First-principles data

When a C atom (in C6H17HfN2O; bonded to 3 H and N; 3.1 Å above the adsorbate-free surface's top heavy atom) of the adsorbed product of the step O-Hf(NEtMe)3* + H2O → O-Hf(NEtMe)2(OH)* + HNEtMe (earlier: Hf(NEtMe)4 binds at O-H and loses NEtMe as HNEtMe) on α-cristobalite SiO₂(101) slab with single (Q3) silanols at a coverage of 4.9 nm⁻² (surface coverage 0.61 nm⁻²) is calculated with PBEsol ΔSCF on r2SCAN+rVV10 geometries (remark: its lab check passed, but had no case like this; the product may have lower forms), the core-level C 1s binding energy (from the vacuum level of the adsorbate-free surface, calibrated to one measured line) is 291.04 eV.